tetragonal C$_4$Cl$_2$O$_4$Os in P4$_2$/mnm, no. 136 | r2SCAN+rVV10 | C–O nearest-neighbor distance: 1.13 angstrom | Os–C nearest-neighbor distance: 1.97 angstrom | Os–Cl nearest-neighbor distance: 2.42 angstrom